Calculated properties

formula & space group & case & measured & theory & remark & surface energy per unit area [J/m²] \\
\hline
C3 Ca2 Mo2(20$\bar{1}$) surface & C2/m & - & - & DFT-PBEsol & - & 1.22 \\
baddeleyite-type titanium dioxide(101) surface & P2$_1$/c & - & TiO2 (rutile, P42/mnm): mean surface energy 2.2 J/m² (anhydrous surface) & DFT-r2SCAN & - & 1.11 \\
Au2 Mg1 O4(302) surface & P2$_1$/c & - & - & DFT-r2SCAN & - & 1.02 \\
alpha-lithium metaborate(10$\bar{4}$) surface & - & - & - & DFT-r2SCAN & - & 0.33 \\
Ag4 Ba1 Zn1(11$\bar{2}$1) surface & P$\bar{6}$m2 & - & - & DFT-r2SCAN & - & 0.71 \\
beta-boron oxide(110) surface & Cmc2$_1$ & - & B2O3 (phase not stated): mean surface energy 0.096 J/m² (solid) & DFT-r2SCAN & - & 0.63 \\
Cd1 Cs1 Dy1 Te3(010) surface & Cmcm & - & - & r²SCAN+rVV10 & - & 0.28 \\
Bi1 Cs4 Sb3(101) surface & P2$_1$ & - & - & DFT-r2SCAN & - & 0.14 \\
Ge1 In1 Te2(12$\bar{1}$) surface & P2$_1$/c & - & - & r²SCAN+rVV10 & - & 0.23 \\
Ca3 Mg6 Si5(10$\bar{1}$2) surface & P6$_3$/m & - & - & DFT-r2SCAN & - & 0.98 \\
FeNi2 & P4/mmm & (001) surface & - & DFT-r2SCAN & - & 2.54 \\
As1 Cd2 In1 S2(100) surface & Pmn2$_1$ & - & - & DFT-r2SCAN & - & 0.49 \\
calcium metagermanate wollastonite(10$\bar{1}$) surface & P$\bar{1}$ & - & - & DFT-r2SCAN & - & 0.76 \\
Al1 Ca1 Hg1 Na1 S4(10$\bar{1}$) surface & Pc & - & - & DFT-PBEsol & - & 0.36 \\
B2 Ni1 W1(101) surface & Pnma & spin-unpolarized & - & DFT-r2SCAN & - & 2.88 \\
Mn5 Sn7(100) surface & I4mm & - & - & DFT-r2SCAN & - & 0.74 \\
In1 Nb6 Sb1(210) surface & Pm$\bar{3}$ & - & - & DFT-r2SCAN & - & 2.02 \\
chalcopyrite zinc germanium arsenide(102) surface & - & - & - & r²SCAN+rVV10 & - & 0.88 \\
Os4 Sn1 Ta2 Zn1(100) surface & P4/mmm & - & - & DFT-r2SCAN & - & 2.54 \\
Ag3 Cd1 In4(100) surface & Amm2 & - & - & r²SCAN+rVV10 & - & 0.50 \\
Al1 Li1 Sc2 Zn4(112) surface & P4/mmm & - & - & DFT-PBEsol & - & 1.31 \\
As1 Pt5 Se3(001) surface & Pc & - & - & DFT-r2SCAN & - & 0.76 \\
BiAl2Se4 & P4/nnc & (100) surface & - & r²SCAN+rVV10 & - & 0.36 \\
Cs2MgHgBr6 & Fm-3m & (311) surface & - & r²SCAN+rVV10 & perhaps lowered by a distortion & 0.24 \\